[transition-state theory on optB88-vdW//r²SCAN+rVV10] bare (100) face of TiN, reaction [C12H28NSi]* + Ru(EtCp)2 → EtCp* + [C12H28NSi]Ru(EtCp)* (Ru(EtCp)2 = bis(ethylcyclopentadienyl)ruthenium) at a full inhibitor layer of (dimethylamino)dimethyl(octyl)silane (bound by SiMe2(nOct)(NMe2) → SiC12H28N* + ½ H2; 1.1 per nm²), less one molecule per cell,, 1.78 nm² surface unit cell, gas-phase pressure of 10 Pa (remark: not checked against measurements; from a constrained structure, not a true saddle; its electronic state is in doubt; the final products' energy is unknown; with estimated vibrations): log10 of the net rate per site in s⁻¹, ignoring competing reactions (150 °C) = -46.6, log10 of the net rate per site in s⁻¹, ignoring competing reactions (250 °C) = -36.8, log10 of the net rate per site in s⁻¹, ignoring competing reactions (350 °C) = -31.0
[transition-state theory on optB88-vdW//r²SCAN+rVV10] hydroxylated monoclinic HfO2(-111), with 2.3 terminal OH and 2.3 bridging OH per nm², reaction [C6H6N]* + Ru(EtCp)2 → EtCp* + [C6H6N]Ru(EtCp) (Ru(EtCp)2 = bis(ethylcyclopentadienyl)ruthenium) at a full inhibitor layer of aniline (bound by aniline + OH* → C6H6N* + H2O; 4.6 per nm²), less one molecule per cell,, 1.31 nm² cell, gas at 10 Pa (remark: not checked against measurements; from a constrained structure, not a true saddle; the final products' energy is unknown; with estimated vibrations): log10 of the net rate per site in s⁻¹, ignoring competing reactions (150 °C) = -67.3, log10 of the net rate per site in s⁻¹, ignoring competing reactions (250 °C) = -54.7, log10 of the net rate per site in s⁻¹, ignoring competing reactions (350 °C) = -46.1